According to HSE03, Zn3InScO6 in R3m has a calculated minimum direct band gap of 2.815 eV.
According to PBE+D3(BJ), MoSSe in Cm has a lattice constant a of 25.51 Å, a b of 3.212 Å, a lattice constant c of 5.559 Å, a mass density of 6.182 g cm⁻³, a mean nearest-neighbor separation of 2.441 Å and a ∠(a, c) of the conventional cell of 102.5 degrees.
At the DFT-PBEsol level, SrAg2Si2 (strontium silver silicide) in I4/mmm shows a softest optical mode frequency at q = 0 (negative if unstable) of 91.24 cm^-1.
According to CHGNet 0.3.0 (machine-learned potential), intermetallic FeCoPdNi in Pmmm (under biaxial strain of +3% in the (100) plane) has a volume per atom of 12.4 Å^3/atom.
According to PBE+D3(BJ), ordered TiSe1.5Te0.5 in P3m1 (cell parameters taken from Mo2Se3Te) has a density of states at the Fermi level of 0.719 states/eV per atom.
According to DFT-r2SCAN, intermetallic CoPd in C2/m has a magnetic moment of 1.17 μB per atom. When CoPd (phase not stated) is measured, the saturation moment per atom is 1.16 μB.
According to DFT-PBEsol, ordered Ge0.5Si0.5O2 in P2_1/c has a smallest first-neighbour distance of germanium of 1.863 Å and a longest Ge bond length in the first coordination shell of 1.894 Å.
At the MACE-MPA-0 (machine-learned potential) level, CuVS2 (copper vanadium sulfide) in P-3m1 (remark: not the ground state; without LO-TO splitting) shows a highest optical phonon frequency at Γ of 307 cm^-1.
According to DFT (LDA), InGaAlN3 (indium gallium aluminum nitride) in P3m1 (under biaxial strain of -0.75% in the (0001) plane) has a hole effective mass mh* harmonically averaged over directions of 0.387 m_e.
According to DFT-PBE, PbAl2SnO6 (lead aluminum tin oxide) in R32 (remark: doubtful) has a DOS near EF (about ±0.2 eV) of 0.087 states/eV per atom.
At the SCAN level, Li8ZrO6 (lithium zirconium oxide) in R-3 (at 9 gigapascals) shows a hole effective mass mh* harmonically averaged over directions of 1.596 m_e.
According to DFT-PBEsol, Mg6O5S in P2/m has a softest optical mode frequency at q = 0 (negative if unstable) of 111.6 cm^-1.
At the PET-OMat-S (machine-learned potential) level, TiSi2C3 in P3m1 shows a stiffness matrix element C44 of 50.95 GPa.
According to DFT-PBEsol, C11b molybdenum disilicide has a softest optical mode frequency at q = 0 (negative if unstable) of 277.9 cm^-1.
At the DFT-PBEsol level, MoFe2Al in Fm-3m (remark: not the ground state) shows a DOS near EF (about ±0.2 eV) of 0.926 states/eV per atom, a Fermi velocity averaged over the Fermi surface of 1.853 10⁵ m/s, a spin polarization around the Fermi energy of 80.73 % and a largest local magnetic moment (spin contribution) of 0.444 μ_B.
At the DFT-PBE level, ordered Cd0.5Zn0.5Sn0.5Ge0.5O3 in R3 shows an effective mass of electrons of 0.19 m_e.